triclinic InAlLi₂SeS₃ in P1, #1 by DFT (PBEsol) → enthalpy of formation -1.1 eV/atom
rhombohedral Ga₄PSb₃ in R3m, #160 by DFT (PBEsol) → enthalpy of formation -0.1 eV/atom